DFT results

When CaPt₂ScTi (I-4m2, No. 119) is calculated with r2SCAN, the total DOS at the Fermi energy calculated with SOC is 0.90 per eV per atom and the cohesive energy with SOC is 5.16 eV atom⁻¹.

When WPt6Ag (P4/mmm) is calculated with r2SCAN, the imaginary dielectric function ε_2 (interband only) at 3 eV is 19 and the imaginary dielectric function ε_2 (interband only) at 5 eV is 6.7.

We ran r2SCAN on MoNb₄V (P-3m1, No. 164) and found that its abs(C_Q) for Mo is 1.14 MHz and its highest zero-field quadrupole resonance frequency of the Mo nuclei is 0.341 MHz.

We ran r2SCAN on LaGaGe2O7 (P21/c) and found that its electron effective mass m* is 0.40 m_e.